Calculated properties

Q: What does PBE give for SrCaCr2O4 [I4/mmm] (remark: not the ground state)?
A: The theoretical density is 4.676 g cm⁻³, the average distance from each atom to its closest neighbor is 2.117 angstrom, the lattice parameter a is 5.532 angstrom, the c-axis length is 6.862 angstrom and the average Cr-site bond length (4 nearest neighbors) is 1.956 angstrom.